At the GGA-PBEsol level, TaN (P-62m) (ε-phase structure, in shear on (11-20) along [0001], other stresses relaxed) shows a true shear stress at a shear strain of 19.2% of 26.5 GPa and a true shear stress at a shear strain of 21% of 25.1 GPa. At the LDA level, BP on MoSSe (Se-Mo-S from the bottom) in AbA Ca stacking (stacking order: bottom → top, anions: uppercase, in-plane lattices: strained to match) (remark: not checked against measurements) shows an E − E(AbA Bc) of 43.59 meV per unit cell, a distance from the top atomic plane of the lower layer to the bottom atomic plane of the upper layer of 3.467 Å, an electrostatic potential difference (vacuum above minus vacuum below) of -473.6 mV and a rigid-layer breathing mode frequency of 47.9 cm⁻¹. According to r²SCAN, hexagonal Ti2AlC (P6_3/mmc) (MAX phase, (10-10)[-12-10] shear, other stresses relaxed) has a separation of the neighboring aluminum atoms pulled apart most when sheared to 0% strain of 3.055 Å, a separation of the neighboring aluminum atoms pulled apart most when sheared to 1.4% strain of 3.074 Å, a separation of the neighboring aluminum atoms pulled apart most when sheared to 3.5% strain of 3.104 Å, a separation of the neighboring aluminum atoms pulled apart most when sheared to 7% strain of 3.158 Å, a separation of the neighboring aluminum atoms pulled apart most when sheared to 10.5% strain of 3.216 Å and a separation of the neighboring aluminum atoms pulled apart most when sheared to 14% strain of 3.278 Å. At the optB88-vdW//rev-vdW-DF2 level, the reaction H2* + Cl* → HCl* + H* on Ni-terminated δ-Ni2Si(100) (axes b < a < c) precovered with 5.7 Cl per nm² (A = 1.05 nm²) (remark: the same calculation in rev-vdW-DF2 missed its lab check on clean surfaces' barriers; an adsorbed state may be short-lived) shows a reverse reaction barrier with respect to separately adsorbed products of 0.64 eV. At the harmonic transition-state theory on rev-vdW-DF2 level, CH3C(CH2)N(ads) → CH3CN(ads) + CH2(ads) on CoSi2(111) (Si termination, N precoverage 5.4 nm⁻²) (A = 1.12 nm²) (remark: this method missed its lab check on clean surfaces' barriers; the surface itself rearranges; the layer has a lower arrangement that the search missed; the barrier may be too high, as the path starts above the reactants' lowest state; may include a further rebuilding of the surface; the layer is metastable) shows a log10 of the forward rate constant in s⁻¹ at 200 °C of -14.1, a log10 of the forward rate constant in s⁻¹ at 300 °C of -9.3 and a log10 of the forward rate constant in s⁻¹ at 400 °C of -5.9. At the RPBE on r2SCAN geometries level, Ga_Zr in cubic ZrN (Fm-3m) (chemical potentials bounded by the elemental phases or spontaneous vacancy formation, competing compounds not considered) (remark: not checked against measurements) shows a solution energy of Ga under Zr-rich conditions, relative to bulk Ga of 3.91 eV and a solution energy of Ga under N-rich conditions, relative to bulk Ga of 1.94 eV. According to LAK on r2SCAN geometries, an O atom (bonded to 2 Ga and 1 Zn; 2.95 Å from the defect) at an O vacancy (charge 0; the missing O was bonded to 3 Ga; nearest metals Ga at 1.4 Å, Ga at 2.2 Å, Ga at 2.8 Å, Zn at 3.3 Å and Ga at 3.3 Å) in amorphous Ga-Zn oxide (Ga:Zn = 2:1) (remark: such values missed their lab check; a learned potential made the glass) has a ¹⁷O quadrupolar coupling constant C_Q of 4.44 MHz. At the ωB97M-V/SMD//B3LYP-D4 with no outer waters level, aqueous-phase [Y(C2H5O7P2)(H2O)6] (square antiprismatic, singlet, ligand bound by 2 phosphoryl O, protonated at alcohol O and phosphoryl O; ligand, in any protonation state: 1-hydroxyethane-1,1-diphosphonate) shows a WBO_min(Y–O_P) of 0.42, a highest Wiberg bond order from Y to the ligand's phosphoryl O of 0.49, a lowest Y–O(H2O) WBI of 0.28 and a maximum yttrium–water bond order (Wiberg) of 0.32.